Computed values

Within RPBE on r2SCAN geometries, slip by 1/2[1-10] on (111) in Cu3Au (Pm-3m) (between atomic planes 2.16 Å apart) (remark: not checked against measurements) is found to have a γus (normal and lateral relaxation) of 231 mJ/m².

Within PBEsol on r2SCAN geometries, slip by 1/6[11-2] on (111) in cubic ZnS (zinc sulfide) (F4̄3m, no. 216) (glide-set plane, 2% in-plane biaxial compression) (remark: not checked against measurements) is found to have a γ_usf with in-plane atomic positions held fixed and relaxation along the plane normal of 875 mJ/m² and a generalized stacking fault energy (GSFE) at the end of the slip path, relaxed only normal to the fault plane of 6.4 mJ/m².

Slip by 1/3[1-100] on (0001) in GaN (P63mc) (in the glide set, under 2% compressive biaxial strain in the plane) was studied in LDA on r2SCAN geometries (remark: not checked against measurements), where its γ_usf with in-plane atomic positions held fixed and relaxation along the plane normal equals 2147 mJ/m² and its generalized stacking fault energy (GSFE) at the end of the slip path, relaxed only normal to the fault plane equals 37.7 mJ/m².

Slip by [110] on (001) in cubic CoSi (cobalt monosilicide) (P2₁3, no. 198) (slip between atomic layers separated by 1.28 Å) was studied in LDA on r2SCAN geometries (remark: not checked against measurements), where its γ_usf with in-plane atomic positions held fixed and relaxation along the plane normal equals 2999 mJ/m².